Calculated properties

We ran GGA-PBE on BaNiCu9P4 (space group #12) and found that its calculated gap between filled and empty bands at the mesh's k-points, which can be wider than the band gap (0 if under 0.1 eV) is 0.00 eV.